With PBEsol, with HSE06's band energies, we obtain for tetragonal silver iodide (#129) (carriers: both) an electron mobility along the highest-mobility axis (full matrix elements) of 150 cm2/V·s, a basal-plane electron mobility (tetragonal, trigonal or hexagonal crystal) of 120 cm2/V·s, an electron mobility along [001] (tetragonal) or [0001] (trigonal or hexagonal) of 150 cm2/V·s, an electron mobility weighted by the density-of-states effective mass to the power 3/2 of 15 cm2/V·s, an electron momentum scattering time of 18 fs and a magnitude of the Seebeck coefficient at an electron concentration of 10¹⁸ cm⁻³ in that model of 320 μV K⁻¹.
With PBEsol, with HSE06's band energies, we obtain for Si11As4 (F-43m) (carriers: both) an electron mobility along the highest-mobility axis (full matrix elements) of 1000 cm2/V·s, an electron mobility weighted by the density-of-states effective mass to the power 3/2 of 890 cm2/V·s, an electron momentum scattering time of 160 fs, a magnitude of the Seebeck coefficient at an electron concentration of 10¹⁸ cm⁻³ in that model of 410 μV K⁻¹, an acoustic-mode share of the resistance to electron transport, to the nearest 5 percent of 20 % and a DOS effective mass m*$_d$ of electrons with HSE06 band energies of 0.92 mₑ.